First-principles data

orthorhombic ZrHf₂C₃ (No. 63), -0.8% biaxial strain in the (001) plane by PBE -> near-Fermi-level density of states (DOS, window half-width ≈ 0.4 eV) 0.140 states/eV per atom, energy difference ΔE with respect to the unstrained lattice 3.134 meV atom⁻¹, half-trace of the in-plane stress tensor (compression negative) -4.723 GPa
orthorhombic manganese disulfide (No. 62) by LDA -> near-Fermi-level density of states (DOS, window half-width ≈ 0.4 eV) 0.566 states/eV per atom, maximum local spin moment 1.891 μ_B [measured: MnS2 (Pa-3): ordered moment 5 μB (for Mn, 4.2 K)]